Computed values

CrFe2 [P-3m1] by DFT (r2SCAN) → mean Bader basin volume (Cr) 10.9 Å³, mean Bader basin volume (Fe) 11.7 Å³
Sr2Pt3Zn4 [Cmce] by DFT (r2SCAN) → mean Bader basin volume (Sr) 17.6 Å³, mean Bader basin volume (Pt) 25.1 Å³, mean Bader basin volume (Zn) 15.5 Å³